1. Cu<sub>3</sub>SbSe<sub>4</sub> [I-42m, No. 121], antimony-site indium (In<sub>Sb</sub>), 1 in every 4 substituted: r²SCAN density of states within about 0.4 eV of the Fermi level 0.401 states/eV per atom
2. MgHg2ZnS4 [R3m]: PBEsol hole mass (harmonic mean over directions) 0.210 m_e, shear modulus (Hill average) 18.47 GPa, Young's modulus (Hill average) 50.44 GPa, elastic constant C11 91.00 GPa, elastic constant C12 48.51 GPa
3. PdW15 [R-3m], far pair: r²SCAN (remark: doubtful) interaction energy of the pair (negative for attraction) -0.077 eV
4. GeSbSe [C2/m, No. 12], two-dimensional crystal, thickness 1 layer: HSE06+D3 calculated smallest direct gap 1.463 eV
5. magnesium zirconium nitride MgZrN<sub>2</sub> [Pnma, No. 62], magnesium-site copper (Cu<sub>Mg</sub>), 1 in every 8 substituted: SCAN+rVV10 net spin moment of the cell 0.999 μB, largest spin moment on one atom 0.491 μB
6. hafnium titanium germanide HfTi<sub>2</sub>Ge<sub>2</sub> [P4/mbm, No. 127], neutral hafnium monovacancy (V<sub>Hf</sub>), cell size N<sub>atoms</sub> = 30: r²SCAN mean outward shift of the defect site's first shell of neighbours -0.077 Å, largest shift of a host atom 0.121 Å
7. intermetallic ScNiSn, film, in (100) orientation,, ~10 Å thick, outermost Sn replaced by Ge: BEEF-vdW work function 4.44 eV
8. Cd8SeTe7 [P3m1], As substituting for Se, 1 in 4: HSE06 (remark: doubtful: it includes the strain energy of another functional's geometry) substitution energy 2.33 eV
9. CoAgRu [P2/m]: PBEsol magnetic moment 0.68 μB per atom
10. Rb2LiIrH6 [P-3m1], (11-20) surface, 5.9 Å film: r²SCAN electron affinity 1.06 eV
11. intermetallic Ta<sub>3</sub>Nb<sub>8</sub> [C2/m, No. 12], tantalum-site hafnium (Hf<sub>Ta</sub>) (site 1 of 2), 11.1% Hf-doped: PBEsol density of states within about 0.4 eV of the Fermi level 1.378 states/eV per atom
12. Ag5Cu [P-3m1]: SevenNet-0 (machine-learned potential) elastic constant C44 15.26 GPa, Poisson's ratio (Hill average) 0.411, longitudinal speed of sound in a polycrystal 3.481 km/s, transverse speed of sound in a polycrystal 1.354 km/s, elastic Debye temperature 177.1 K